Simulation summary

Calculations on monoclinic zirconium selenite (P2₁) with DFT-r2SCAN yield a volume of 16.1 Å³ per atom.

Calculations on tetragonal CaRhIn₅ (P4/mmm) with DFT-r2SCAN yield a volume of 23.2 Å³ per atom.

With DFT-HSE06, we obtain for rhombohedral NaZrTeSe (R3m) a volume of 25.0 Å³ per atom.

Calculations on triclinic Th₂Te₄O₁₁Cl₂ (P-1) with r2SCAN+rVV10 yield a volume of 18.6 Å³ per atom.

With optB86b-vdW, we obtain for rhombohedral LaInS₂ (R-3m) a volume of 28.4 Å³ per atom.

Calculations on tetragonal HfTcSb (I4/mmm) with DFT-r2SCAN yield a volume of 20.3 Å³ per atom.

With DFT-r2SCAN, we obtain for cubic Ir₂FeAl (Fm-3m) a volume of 13.5 Å³ per atom.

With optB86b-vdW, we obtain for trigonal PbPtI₆ (P312) a volume of 41.1 Å³ per atom.

Calculations on rhombohedral YTh₂S (R3m) with DFT-r2SCAN yield a volume of 28.4 Å³ per atom.

With r2SCAN+rVV10, we obtain for NaAgIn4Pb (P4/mmm) a volume of 25.1 Å³ per atom.

With r2SCAN+rVV10, we obtain for tetragonal CsAsH₂ (P4/mbm) a volume of 22.9 Å³ per atom.

Calculations on orthorhombic Ba₃TaCuAs₄ (Pmc2₁) with DFT-HSE06 yield a volume of 31.1 Å³ per atom.